Computed values

Ga<sub>4</sub>B<sub>2</sub>As<sub>5</sub>Sb [P3m1, trigonal], neutral vacancy on the As sublattice (V<sub>As</sub>) (site 1 of 5), supercell size: 36 atoms by PBEsol -> calculated occupied-unoccupied gap 0.000 eV
orthorhombic perovskite lanthanum manganese oxide, Ni atom occupying a Mn lattice site (Ni<sub>Mn</sub>), 1/8 substitution by PBEsol (remark: doubtful: the moment doesn't fit the electron count, so bands are partly filled on this k-mesh) -> calculated occupied-unoccupied gap 0.000 eV
Ga<sub>3</sub>In<sub>2</sub>As<sub>3</sub>Sb<sub>2</sub> [Cm, monoclinic], Ge atom occupying an As lattice site (Ge<sub>As</sub>) (site 1 of 3), 1/9 substitution by HSE06 -> calculated occupied-unoccupied gap 0.000 eV, calculated largest E<sub>g</sub> near the Fermi energy 0.251 eV
Sr<sub>3</sub>GeN<sub>3</sub> [R-3, rhombohedral], Sn atom occupying a Ge lattice site (Sn<sub>Ge</sub>), 1/6 substitution by HISS -> calculated occupied-unoccupied gap 1.052 eV
AgNCO [Cmcm], Fe substituting for Ag, 1 in 8 by DD-RSH-CAM -> calculated occupied-unoccupied gap 1.189 eV, net spin magnetic moment per cell 3 μB, largest atomic spin magnetic moment 3.233 μB
BiInSe<sub>2</sub> [R3m, rhombohedral] by PBEsol -> calculated occupied-unoccupied gap 0.170 eV, calculated largest E<sub>g</sub> near the Fermi energy 0.716 eV
Ti<sub>2</sub>ZrH<sub>4</sub> [Fd-3m, cubic], W atom occupying a Ti lattice site (W<sub>Ti</sub>), 1/16 substitution by HSE06 -> calculated occupied-unoccupied gap 0.000 eV
ordered Sn<sub>0.3125</sub>Ge<sub>0.25</sub>Si<sub>0.4375</sub> [Pm, monoclinic] by HSE06 -> calculated occupied-unoccupied gap 0.000 eV
kesterite ZnCu<sub>2</sub>GeTe<sub>4</sub>, Cd atom occupying a Zn lattice site (Cd<sub>Zn</sub>), 1/4 substitution by PBE0-1/3+SOC -> calculated occupied-unoccupied gap 1.629 eV
SnMg<sub>2</sub>SiN<sub>4</sub> [P222<sub>1</sub>, orthorhombic], neutral vacancy on the Sn sublattice (V<sub>Sn</sub>), supercell size: 32 atoms by HSE06 -> calculated occupied-unoccupied gap 1.573 eV, largest atomic spin magnetic moment 0.749 μB
AlNbO4 [P2], F substituting for O (site 4 of 6), 1 in 24 by DSH -> calculated occupied-unoccupied gap 4.217 eV, net spin magnetic moment per cell 1 μB
zirconium(IV) oxide [P4<sub>2</sub>/nmc, tetragonal], Ni atom occupying a Zr lattice site (Ni<sub>Zr</sub>), 1/8 substitution by HSE06 -> calculated occupied-unoccupied gap 0.000 eV, net spin magnetic moment per cell 4 μB, largest atomic spin magnetic moment 2.079 μB